Calculated properties

Q: What does PBEsol give for LuGa₃SiGe₃O₁₄ in C2/m, No. 12?
A: The B0 is 191 GPa.

Task: estimate the MACE-MPA-0 (machine-learned potential) result for Zn2Al3GaO8 in R-3m.
Answer: ΔHf -2.6 eV/atom